At the ωB97M-V/SMD//B3LYP-D4 level, TS2 for H3PO4-assisted Si–Ge hydrolysis of Si(GeH3)(OH)2-GeH3 (SiGe cluster model) in water (3 further explicit waters, etchant at 1 mol/L, associative path; at this point: Si-Ge breaks and H transfer) shows a Si-Ge Wiberg bond order (bond to the leaving group) of 0.36, an IAO charge on the central Si atom of 1.42 e and an IAO atomic charge on the departing Ge atom of -0.27 e.

According to transition-state theory on ωB97M-V//r2SCAN+rVV10, the reaction [C6H6N]* + HfCp2Cl2 → Cl* + [C6H6N]Hf(C5H5)2Cl (HfCp2Cl2 = dichlorobis(cyclopentadienyl)hafnium) at a full inhibitor layer of aniline (bound by aniline + OH* → C6H6N* + H2O; 4.2 per nm²), less one molecule per cell, on amorphous HfO2 with 6.7 OH per nm² (1.19 nm² cell, gas at 10 Pa) (remark: not checked against measurements; from a constrained structure, not a true saddle; one patch of a glass that a learned potential made; with estimated vibrations) has a log10 of net reaction events per site per second at 150 °C, disregarding competing reactions of -11.7, a log10 of net reaction events per site per second at 250 °C, disregarding competing reactions of -9.6 and a log10 of net reaction events per site per second at 350 °C, disregarding competing reactions of -8.1.